DFT results

SrP3 in C2/m by LAK -> formation energy -0.75 eV per atom
ScNa3F6 in P2_1/c by hybrid DFT (HSE06) -> formation energy -3.41 eV per atom
FeKCl4 in P2_1/c by hybrid DFT (HSE06) -> formation energy -1.53 eV per atom
wurtz-stannite CdAg2GeS4 by DFT (r2SCAN) -> formation energy -0.45 eV per atom
Cd3STe2 in Imm2 by PET-OMat-S+D3(BJ) (machine-learned potential) -> formation energy -0.45 eV per atom
ordered Hf0.75Ti0.25S1.25Se0.75 in Cm, 2D sheet, number of layers: 1 by r²SCAN+D3(BJ) (remark: doubtful: it includes the strain energy of another functional's geometry) -> formation energy -1.59 eV per atom
Ge7C in Pmm2 by AM05 -> formation energy 0.28 eV per atom
AlWTaTi in F-43m by DFT (r2SCAN) -> formation energy -0.22 eV per atom
Pt4Co3Mo2 in C2/m by PET-OMat-S (machine-learned potential) -> formation energy -0.18 eV per atom
BiCaO2Cl in P2_1/m by MACE-MPA-0 (machine-learned potential) -> formation energy -2.19 eV per atom
Ni2Co3Si5 in P4/mmm by DFT (LDA) (remark: doubtful: it includes the strain energy of another functional's geometry) -> formation energy -0.50 eV per atom
Sn2Au3Pd2 in C2/m by vdW-DF3-opt2 (remark: doubtful: it includes the strain energy of another functional's geometry) -> formation energy -0.24 eV per atom
InAg4 in R-3m by r²SCAN+D3(BJ) (remark: doubtful: it includes the strain energy of another functional's geometry) -> formation energy 0.05 eV per atom
Th2Al2C3 in Pnnm by r²SCAN+SOC -> formation energy -0.51 eV per atom
IrMo3Ta4 in Pmmm by hybrid DFT (HSE06) -> formation energy -0.41 eV per atom
CuNiPdLa2 in P2_1/m by SOGGA (remark: doubtful: it includes the strain energy of another functional's geometry) -> formation energy -0.37 eV per atom